DFT results

Q: What does r2SCAN on r2SCAN+rVV10 geometries give for the reaction Al-O + H2O → Al-OH + H-O of one molecule with one Al-O bond in Al3O3N in non-crystalline form (lowest found in a search over such bonds) (remark: the same calculation in r2SCAN+rVV10 missed its lab check on reaction energies; a learned potential made the glass; the search is unsure in glasses with a metal)?
A: The energy of the product minus that of the free molecule plus the empty glass is -0.79 eV.